Simulation summary

| Compound | Space group | Functional | Remark | net spin moment [Bohr magnetons per atom] |
|---|---|---|---|---|
| Al2 Cs1 Ga3 Se9 Te3 Zn4 | P1 | r2SCAN+rVV10 | - | 0.00 |
| Nb2 O4 Sn1 | Pmma | r2SCAN | - | 0.00 |
| Hf2 N1 Sn2 | P-3m1 | r2SCAN | - | 0.00 |
| LaPd3Se4 | Pm-3n | r2SCAN | - | 0.00 |
| Cu1 F3 Hf15 O45 Sr16 | P1 | r2SCAN | - | 0.00 |
| O5 Sr2 Y2 | Cmcm | r2SCAN | - | 0.00 |
| NbAg3Po4 | P-43m | r2SCAN+rVV10 | - | 0.00 |
| W2 Zn1 | Cmme | OFR2 | - | 0.00 |
| S1 Se1 Zr4 | P4mm | r2SCAN | the magnetic order is undecided | 0.00 |
| Cu5 Hf8 Pb2 | Cmmm | SCAN | - | 0.00 |
| Nb2O3(CO3)2 | C2/m | HSEsol | - | 0.00 |
| Be3 H4 Te5 Zn4 | C2 | r2SCAN+rVV10 | - | 0.00 |
| Ru2 Ti1 Zn2 | I4/mmm | r2SCAN | - | 0.00 |
| Hf3 N5 Rb1 Sc1 | R3m | r2SCAN | - | 0.00 |
| Ga2 N1 | Cm | r2SCAN | - | 0.00 |
| B2 Co2 Ga1 | Immm | r2SCAN | the magnetic order is undecided | 0.00 |
| Al6 O12 Pt5 | P-62m | r2SCAN | - | 0.00 |
| Cr2 Li1 N3 | P-3m1 | r2SCAN | the magnetic order is undecided | 0.00 |
| Li1 Nb1 Rb2 Te4 | Fddd | r2SCAN+rVV10 | - | 0.00 |
| C9 O4 Sc2 Si9 | P3m1 | r2SCAN+rVV10 | - | 0.00 |
| Eu4 N4 Zr1 | R-3m | r2SCAN | - | 0.00 |
| AcAl4 | P-6m2 | r2SCAN | - | 0.00 |
| Ga3 Li1 Ni8 O16 | C2 | r2SCAN | the magnetic order is undecided | 0.36 |
| I3 Li1 Nd2 | I4/mmm | r2SCAN | 4f moments left out | 0.00 |
| As1 Cs3 O3 | R-3c | r2SCAN0 | - | 0.00 |
| Ag2 Hg1 S2 Se2 Sn1 | C2 | r2SCAN+rVV10 | - | 0.00 |
| H2 Li1 O4 V1 | C2 | r2SCAN+rVV10 | - | 0.00 |
| Cu1 Hf1 K1 S3 | Cmcm | r2SCAN+rVV10 | - | 0.00 |
| Hg2 O1 Ti2 | P-3m1 | r2SCAN | - | 0.00 |
| L10 TiIr | - | r2SCAN | - | 0.00 |
| Cs1 Pd3 S4 | P6/mmm | r2SCAN | the magnetic order is undecided | 0.12 |
| Cs3Bi2Ta3O12 | R-3m | r2SCAN+rVV10 | - | 0.00 |